DFT results

| Compound | Symmetry | Case | Theory | Remark | Isotropic ¹³C hyperfine coupling constant [MHz] | Dipolar ¹³C hyperfine coupling constant T (A∥ = a_iso + 2T) [MHz] | Atomic spin population (Voronoi partitioning) [electrons] |
|---|---|---|---|---|---|---|---|
| 4H-SiC | P63mc | Al on Si's site, 4H polytype, charge 0, spin 1/2, on the hexagonal site of Si, about C1 symmetry, nucleus: C with 3 Si at 1.85 to 1.86 Å and 1 Al at 1.99 Å, 3.23 Å from the atom with the most spin | PBEsol on HSE06 geometries | the cell is far too small for this state; sensitive to the k-mesh | 2.86 | 5.38 | 0.052 |